{"compound": "COOH adsorbed on the Mo(110) surface precovered with 1.7 × 10^14 C6H6/cm²", "system": "supercell area of 1.75 nm²", "method": "rev-vdW-DF2", "net atoms-in-molecules (AIM) charge of the adsorbate [e]": -0.99, "Δφ on adsorption [eV]": 0.11, "wavenumber of the stiffest harmonic adsorbate mode [cm⁻¹]": 3540}
{"compound": "fluorinated monoclinic HfO2(-111), with 18.3 F per nm²", "system": "band of the Hf-F stretch of F bonded to three Hf (mixed with the skeletal bend at Hf bonded to four F and three O; skeletal bend at Hf bonded to five F and three O; 3 modes per cell), 1.3 nm² surface cell", "method": "GGA-PBEsol", "remark": "not checked against measurements; less sure, as it couples to atoms that were held", "absolute IR intensity A per cell (E-field perpendicular to the surface) [km/mol]": 0.1}
{"compound": "Cu", "space_group": "Fm-3m", "system": "solute Sb on the (111) surface, unreconstructed, with the B step (close-packed, with a triangular microfacet), on the vicinal (332) surface with terraces 11.7 Å wide, one Sb per 7.6 Å of step", "method": "GGA-PBEsol", "remark": "the same calculation in r2SCAN+rVV10 missed its lab check; sensitive to the k-mesh", "step-edge binding energy Eb (most favourable terrace site to most favourable step site, positive for attraction to the step) [eV]": 0.42, "shift in step-edge energy per unit length for terrace-to-step transfer of antimony [meV/Å]": -56, "log₁₀ of the step/terrace Boltzmann population ratio per site at 25 °C (lowest-energy site of each, dilute limit)": 7.2, "log₁₀ of the step/terrace Boltzmann population ratio per site at 200 °C (lowest-energy site of each, dilute limit)": 4.5, "log₁₀ of the step/terrace Boltzmann population ratio per site at 400 °C (lowest-energy site of each, dilute limit)": 3.2}
{"compound": "a-Co65Mo35", "system": "melt-quenched, ferromagnetic initial moments", "method": "r2SCAN on PBEsol geometries", "remark": "this functional tends to overestimate metals' moments; a learned potential made the glass", "N(EF) [states/(eV atom)]": 0.98}
{"compound": "quartz (silicon dioxide)", "space_group": "No. 154", "system": "aluminum–sodium defect pair (Al_Si–Na_i), charge +1, spin 1/2, about C1 symmetry, nucleus: O with 1 Si at 1.68 Å and 1 Al at 1.81 Å, with the most spin", "method": "PBEsol on HSE06 geometries", "remark": "HSE06, which gave the structure, may spread the hole too far", "a_iso(¹⁷O) [MHz]": -18.4, "¹⁷O dipolar hyperfine coupling T (A∥ = a_iso + 2T) [MHz]": -67.5, "CQ(¹⁷O) [MHz]": -5.58, "net unpaired spin inside the atomic Voronoi polyhedron [electrons]": 0.442}
{"compound": "(110) face of silicon with every top atom singly terminated by hydrogen and a subsequent HF loading of 2.4 nm⁻²", "system": "recoil ejection of H from the surface, outward normal impulse on the hydrogen atom, bound to 1 surface silicon atom and recessed 0.70 Å from the highest atom, recoil energy 3.897 eV, one trajectory in a 1.25 nm² cell at 0 K", "method": "r2SCAN molecular dynamics", "site-projected magnetic moment of the H (atomic spheres) at 2.07 fs [Bohr magnetons]": 0.00, "site-projected magnetic moment of the H (atomic spheres) at 4.71 fs [Bohr magnetons]": 0.00, "site-projected magnetic moment of the H (atomic spheres) at 8.57 fs [Bohr magnetons]": 0.31, "site-projected magnetic moment of the H (atomic spheres) at 13.94 fs [Bohr magnetons]": 0.35}
{"compound": "bare α-Al2O3(0001)", "system": "recoil ejection of O from the surface, kick 50° from the outward normal at a random open azimuth to the O atom, which has 3 O-Al bonds to the surface and lies 0.14 Å below the highest atom, 1.37 nm² cell at 0 K, one trajectory after a recoil of 15.08 eV", "method": "r2SCAN molecular dynamics", "potential energy gained by the system at time 52.49 fs [eV]": 10.33, "potential energy gained by the system at time 61.26 fs [eV]": 10.71, "potential energy gained by the system at time 71.9 fs [eV]": 11.07}
{"compound": "beta-Ga2O3 (010) (clean surface)", "system": "surface Ga atom (bonded to H and 3 O; 0.1 Å above the adsorbate-free surface's top heavy atom) beside reacted SiH4 (split into SiH3 (on O) and H (on Ga)), at a coverage of 0.73/nm²", "method": "HSE06 ΔSCF on r2SCAN+rVV10 geometries", "remark": "its lab check passed, but had no case like this; the surface is metastable, as it has a lower form; other products may be lower", "binding energy offset of the gallium 2p3/2 photoemission peak from the substrate's own peak [eV]": -0.02}
{"compound": "SiF3CH3* → CH3* + SiF3* on the Si-terminated ZrSi2(021) surface (c < a < b)", "method": "harmonic transition-state theory on RPBE//rev-vdW-DF2", "log10 of the reverse rate coefficient in s⁻¹ per surface site at 300 °C, for unit coverages of the reacting species": -7.6, "reactive sticking coefficient at 300 °C (log10)": -21.3}
{"compound": "isolated Ga adatom on Co(0001)", "method": "transition-state theory on r2SCAN+rVV10 with RPBE's prefactor", "remark": "this method missed its lab check on barriers", "surface-diffusion hop rate per path, lowest-barrier direction, 25 °C [s⁻¹]": 3.4e+09, "surface-diffusion hop rate per path, lowest-barrier direction, 100 °C [s⁻¹]": 1.1e+10, "surface-diffusion hop rate per path, lowest-barrier direction, 250 °C [s⁻¹]": 4.1e+10}
{"compound": "gas-phase abstraction MoH2(EtCp)2 + OH → MoH2(cyclo[C(CH2CH2)CHCHCHCH])(EtCp) + H2O", "method": "ωB97M-V//ωB97X-D3(BJ)", "remark": "this method missed its lab check on transition metals' reaction enthalpies", "molar reaction enthalpy ΔrH at T = 298 K [kJ mol⁻¹]": -65.0, "free enthalpy of reaction ΔrG at 100 °C and 1 bar [kJ mol⁻¹]": -70.0, "free enthalpy of reaction ΔrG at 200 °C and 1 bar [kJ mol⁻¹]": -71.6, "free enthalpy of reaction ΔrG at 300 °C and 1 bar [kJ mol⁻¹]": -73.2, "free enthalpy of reaction ΔrG at 400 °C and 1 bar [kJ mol⁻¹]": -74.9}
{"compound": "a free-standing (110) film of 6 cation layers cut from rutile (P42/mnm) SnO2", "system": "2×1 cell, bare", "method": "r2SCAN+rVV10", "remark": "not checked against measurements", "effective coordination number (ECoN) of cation layer 1, counted from the surface (average of the two surfaces)": 5.3, "effective coordination number (ECoN) of cation layer 2, counted from the surface (average of the two surfaces)": 6.0, "effective coordination number (ECoN) of cation layer 3, counted from the surface (average of the two surfaces)": 6.0}
{"compound": "P-4m2 phase of Si3Ge with magnesium substituted for 6.25% of its germanium atoms (7.5×10²⁰ dopants per cm³)", "system": "non-SOC calculation, ordered alloy host at its undoped r2SCAN lattice constants, periodic neutral impurity array", "method": "TASK on r2SCAN geometries", "remark": "not checked against measurements; its carriers are neither clearly free nor bound", "CBM energy of the doped crystal relative to the pristine CBM, after alignment at the host cores [eV]": 0.122, "band-unfolding weight of the CBM state [%]": 89, "percentage contribution of magnesium to the conduction band minimum (CBM) [%]": 0.9}
{"compound": "amorphous ZrO2 on amorphous Al2O3", "system": "O atom (bonded to 3 Zr at 2.02 to 2.21 Å; 2.3 Å from the defect's centre; 0.7 Å into the amorphous ZrO2 from the interface) at an O vacancy (charge 0; 1.8 Å into the amorphous ZrO2 from the interface) in a stack", "method": "HSE06 ΔSCF", "remark": "atoms' shifts narrowly missed their lab check; one small model of the interface", "oxygen 1s binding energy minus its average over the interior of the amorphous ZrO2 lacking the defect [eV]": 0.04}
{"compound": "amorphous As2Se3", "system": "reaction As-Se + NH3 → As-NH2 + H-Se of one molecule with one As-Se bond, at one 2.41 Å bond picked as typical, with the attacked As bonded to 3 Se, and the leaving Se to 2 As at an angle of 94° to the bond", "method": "r2SCAN+rVV10", "remark": "a learned potential made the glass; other bonds change too", "ZPE correction to the energy of the reactant complex (relative to the isolated molecule and pristine glass) [eV]": 0.12}
{"compound": "isolated H adatom on Re(0001)", "method": "transition-state theory on PBEsol with r2SCAN+rVV10's prefactor", "remark": "the same calculation in r2SCAN+rVV10 missed its lab check on barriers", "surface-diffusion hop rate per path, lowest-barrier direction, 25 °C [s⁻¹]": 5.6e+09, "surface-diffusion hop rate per path, lowest-barrier direction, 100 °C [s⁻¹]": 2.8e+10, "surface-diffusion hop rate per path, lowest-barrier direction, 250 °C [s⁻¹]": 1.8e+11, "surface-diffusion hop rate per path, lowest-barrier direction, 400 °C [s⁻¹]": 5e+11}
{"compound": "3C-silicon carbide", "space_group": "No. 216", "system": "silver at the silicon position (AgSi), 3C polytype, charge +1, spin 1, about C3v symmetry, nucleus: Si with 4 C at 1.87 to 1.89 Å, 3.76 Å from the atom with the most spin, mean of 3 alike", "method": "DD-PBE0 on HSE06 geometries", "remark": "the isotropic part lacks core polarization", "isotropic HFCC of ²⁹Si [MHz]": -2.85, "silicon-29 dipolar hyperfine coupling constant (A∥ − A_iso)/2 [MHz]": -0.31}
{"compound": "O vacancy near the SiO2/Si0.5Ge0.5(001) interface, Si0.5Ge0.5 coherently strained to Si", "system": "0.9 Å into the Si0.5Ge0.5 from interface 1, total charge 0, reaction: Si-Si + HF → Si-F + H-Si", "method": "HISS", "remark": "one path at one site in one model; not checked against measurements", "ETS relative to neutral site + HF(g) [eV]": 0.97, "energy of the final state with respect to the neutral site plus free HF [eV]": -1.71}
{"compound": "periclase (magnesia)", "system": "silver at the magnesium position (AgMg), charge 0, spin 1/2, about D4h symmetry, nucleus: O with 5 Mg at 1.99 to 2.12 Å and 1 Ag at 2.26 Å, 2.26 Å from the atom with the most spin, mean of 4 alike", "method": "HSE", "a_iso(¹⁷O) [MHz]": -12.6, "¹⁷O dipolar hyperfine coupling T (A∥ = a_iso + 2T) [MHz]": -7.83, "CQ(¹⁷O) [MHz]": -1.00, "EFG asymmetry parameter η": 0.09, "net unpaired spin inside the atomic Voronoi polyhedron [electrons]": 0.041, "spin-up minus spin-down s occupation in the atom's PAW sphere [electrons]": 0.002}
{"compound": "isolated Ta adatom on Rh(100)", "method": "transition-state theory on RPBE with r2SCAN+rVV10's prefactor", "remark": "the same calculation in r2SCAN+rVV10 missed its lab check on barriers; the adatom is metastable, as it's lower once it enters or rearranges the surface", "surface-diffusion hop rate per path, lowest-barrier direction, 25 °C [s⁻¹]": 4.9e-10, "surface-diffusion hop rate per path, lowest-barrier direction, 100 °C [s⁻¹]": 1.1e-05, "surface-diffusion hop rate per path, lowest-barrier direction, 250 °C [s⁻¹]": 0.96, "surface-diffusion hop rate per path, lowest-barrier direction, 400 °C [s⁻¹]": 530}
{"compound": "a Si dangling bond (backed by three Si) near the interface of HfSiO4 on Si(001)", "system": "0.6 Å into the Si from interface 1, the upper (001) face of Si against HfSiO4, total charge 0, reaction: Si-H + HF → Si-F + H2", "method": "HISS", "remark": "one path at one site in one model; not checked against measurements", "ΔEIS relative to a lone neutral passivated DB and HF gas [eV]": -0.24, "transition-state energy ETS referenced to the isolated neutral passivated dangling bond and HF(g) [eV]": 1.30, "energy of the final state with respect to the neutral passivated site alone and a free HF molecule [eV]": -0.50, "reaction energy referenced to isolated reactants, with the products fully separated [eV]": -0.68}
{"compound": "adsorbate-free RuO2(110)", "system": "ordered monolayer of the alcohol C12H26O (R-OH → RO* + H*, R = dodecyl, H* on a surface anion), 2.55 molecules per square nanometre, with 1 in the computational cell", "method": "rev-vdW-DF2", "remark": "this kind of calculation missed its lab check; r2SCAN+rVV10's magnetism here may be an artefact; such tilts were far too large; without spin, though the layer may be magnetic", "angle between the chain axis and the surface normal [degrees]": 64}
{"compound": "R3m-phase InGaZnO4 doped on the Zn site at Re/(Re + Zn) = 11.1 at.% (1.4×10²¹ Re atoms/cm³)", "system": "crystal with Ga layers and Zn layers kept apart, neutral dopants (q = 0) in a periodic array, cell vectors fixed at the undoped r2SCAN lattice, site symmetry 1, no spin-orbit interaction", "method": "r²SCAN", "remark": "not checked against measurements; another form is close in energy, and other methods may prefer it", "theoretical mean energy of the 2nd-lowest majority-channel Re d in-gap level relative to the valence band top [eV]": 1.37, "theoretical bottom of the second-lowest majority-spin Re d level in the gap (above the valence band edge) [eV]": 1.35, "theoretical top of the second-lowest majority-spin Re d level in the gap (above the valence band edge) [eV]": 1.39, "occupancy of the next-to-lowest majority-spin Re d level within the gap [%]": 100, "share on Re of the second-lowest majority-spin Re d level in the gap [%]": 68}
{"compound": "β-Si3N4(10-10) with 4.5 NH2 and 4.5 NH per nm²", "system": "band of the N-H stretch of weakly hydrogen-bonded NH bonded to Hf and Si (one mode per cell) at the reacting site after the step N-H* + Hf(NMe2)4 → N-Hf(NMe2)3* + HNMe2, 1.3 nm² cell", "method": "r2SCAN+rVV10", "remark": "the product may have lower forms", "mean bond distance of the stretching bonds [angstrom]": 1.015, "interatomic force constant along the bond axis, from the Cartesian Hessian [eV/Å²]": 40.2, "H-bond length d(H···N) [angstrom]": 2.28}
{"compound": "short-circuited Pt(001)/BaTiO3(001)/Pt(001) capacitor with a tetragonal P4mm film", "system": "17 cation planes thick, ending in TiO2, fcc Pt strained to fit the film, abrupt single-domain model, with Hf in place of all the outermost cations at its top interface, polarized toward the top interface, reached by spontaneous reversal from the opposite polarity, planes counted from the interface that the polarization points away from", "method": "r2SCAN+rVV10", "remark": "not checked against measurements", "N(EF) in cation plane 7 [per eV per cation]": 1.9e-05, "N(EF) in cation plane 8 [per eV per cation]": 2.1e-07, "N(EF) in cation plane 9 [per eV per cation]": 3.1e-06, "N(EF) in cation plane 10 [per eV per cation]": 6.9e-08, "N(EF) in cation plane 11 [per eV per cation]": 2.8e-05, "N(EF) in cation plane 12 [per eV per cation]": 2.4e-06}
{"compound": "amorphous indium gallium oxide with an atomic In:Ga ratio of 3:1", "system": "O atom (bonded to 4 In; 3.93 Å from the defect) at interstitial H (charge -1; as H on metal; nearest metals In at 1.7 Å, In at 2.0 Å, In at 3.0 Å, In at 3.3 Å and In at 3.4 Å)", "method": "LAK on r2SCAN geometries", "remark": "such values missed their lab check; a learned potential made the glass; usually not the lowest form at this charge", "¹⁷O C_Q [MHz]": -2.91}
{"compound": "amorphous mixed oxide of indium, gallium and zinc in the atomic proportions 2:1:2", "system": "Ga atom (neighbours O at 1.85, 1.85 and 1.86 Å; H at 1.61 Å; nearest metal In at 3.03 Å; 1.61 Å from the defect) at an O vacancy holding one H (charge +1; as H on metal; the missing O was bonded to 2 Ga and 1 Zn; nearest metals Ga at 1.7 Å, Zn at 2.1 Å, Ga at 2.8 Å, Zn at 2.9 Å and In at 3.4 Å)", "method": "LAK ΔSCF on r2SCAN geometries", "remark": "not checked against measurements; a learned potential made the glass; includes a lasting rearrangement of the glass; without the cell's charged background, about 0.2 eV higher per unit of positive charge", "ΔBE(Ga 2p) relative to the Ga mean in the defect-free film [eV]": 0.51}
{"compound": "w-aluminum nitride", "system": "hafnium–vacancy defect pair (HfAl–VN), spin-polarized, total moment 0 μB at charge state +2 and 1 μB at charge state +1", "method": "HISS", "remark": "the pair isn't bound at some charges; such values missed their lab check", "vertical photoluminescence energy for electron capture at charge +2 [eV]": 2.51, "vertical photoionization energy for electron emission from charge state +1 [eV]": 4.07, "vertical transition energy for radiative hole capture, initial charge state +1 [eV]": 2.54, "E_abs for hole photoemission to the valence band from q = +2 (vertical) [eV]": 4.11}
{"compound": "gas-phase protolysis Ru(CH3)Cp(CO)2 + HCOOH → Ru(HCOO)Cp(CO)2 + CH4", "method": "PBE0-D3(BJ)//ωB97X-D3(BJ)", "remark": "the same calculation in ωB97M-V missed its lab check on transition metals' reaction enthalpies", "molar reaction enthalpy ΔrH at T = 298 K [kJ mol⁻¹]": -48.9}
{"compound": "the reaction CH3CH2C* → CH3CHC* + H* on Al/Cu-terminated θ-CuAl2(101)", "method": "r2SCAN+rVV10//rev-vdW-DF2", "remark": "not checked against measurements", "reaction energy relative to isolated adsorbed species, without coadsorbate interactions [eV]": -0.03}
{"compound": "cubic yttria", "system": "zirconium–hydrogen defect pair (Zr_Y–H_i), charge -1, spin 1/2, on the Y site with 6 O at a mean 2.28 Å, about C1 symmetry, nucleus: Y with 6 O at 2.25 to 2.36 Å, 3.78 Å from the atom with the most spin", "method": "r2SCAN on HSE06 geometries", "net unpaired spin inside the atomic Voronoi polyhedron [electrons]": 0.064}
{"compound": "amorphous gallium zinc oxide with an atomic Ga:Zn ratio of 2:1", "system": "O atom (neighbours Ga at 1.85 Å (which has 5 O), Zn at 1.89 Å (4 O), Ga at 1.97 Å (4 O); 2.52 Å from the defect) at an O vacancy holding one H (charge +1; as H on metal; the missing O was bonded to 2 Ga and 1 Zn; nearest metals Ga at 1.6 Å, Zn at 1.9 Å, Ga at 2.1 Å, Zn at 3.4 Å and Zn at 3.7 Å)", "method": "LAK on r2SCAN geometries", "remark": "such values missed their lab check; a learned potential made the glass", "¹⁷O C_Q [MHz]": 4.49, "EFG asymmetry parameter η": 0.63}